First-principles data

a Si dangling bond (backed by three N) with As in place of the Si near the interface of SiO2 on Si3N4, 2.0 Å into the amorphous Si3N4 from interface 1 / TASK (remark: one site in one model; the defect moves or rebonds away from this site; the same calculation in HSE06 missed its lab check) / Fermi level above the amorphous Si$_{3}$N$_{4}$ VBM at which charge states 0 and -2 have equal formation energy: 3.39 eV
H interstitial close to the Si(001)/Si$_{3}$N$_{4}$ interface, interface 1, 8.5 Å deep in Si, 2 bonded Si neighbours when charged +1, 1 when charged -1 / hybrid DFT (HSE06) (remark: one site in one model; a metastable level; this method missed its lab check) / Fermi level above the amorphous Si$_{3}$N$_{4}$ VBM at which charge states 0 and -1 have equal formation energy: 2.32 eV / E$_{C}$ − E$_{t}$ (0/-1, a-Si$_{3}$N$_{4}$): 2.12 eV